[PET-OMat-S (machine-learned potential)] Ti7P3 (P63mc) (remark: without LO-TO splitting): maximum zone-center phonon frequency (no LO-TO splitting) = 423 1/cm